- gas-phase ligand-exchange reaction BF₃ + BCl₃ → BClF₂ + BCl₂F: r²SCAN-D4//ωB97X-D3(BJ) (remark: not checked against measurements) enthalpy change of the reaction at 298 K 2.9 kJ mol⁻¹
- AbA/BcB/AbA/BaB-stacked 4L WSe₂, sites lettered from the bottom, anions in capitals: HSE06 on r²SCAN+rVV10 geometries (remark: not checked against measurements) vacuum-aligned VBM at Γ (upper-side vacuum) -5.241 eV, VBM weight on layer 1 from the bottom 12 %, VBM weight on layer 2 from the bottom 45 %, VBM weight on layer 3 from the bottom 36 %, VBM weight on layer 4 from the bottom 8 %, conduction-band minimum (CBM) located 0.53 of the way from Γ to K, measured from the upper-surface vacuum level -3.569 eV
- clean (0001) surface of ruthenium, band of the antisymmetric C-H stretch of CH3 bonded to N (2 modes per cell) at the reacting site before the step NMe2* + H* → HNMe2 (earlier: HNMe2 dissociates at a bond to H), 1.0 nm² cell: r²SCAN+rVV10 mean internuclear distance r of the bonds taking part in the stretch 1.098 Å, Cartesian interatomic force constant along the bond 28.5 eV/Å²
- a 6-atom Rh cluster on bare ZrN(100), unreacted with the surface: RPBE (remark: the same calculation in r2SCAN+rVV10 missed its lab check; the program warned about an electronic state) energy of the heaped or upright form less the flat-lying form -0.66 eV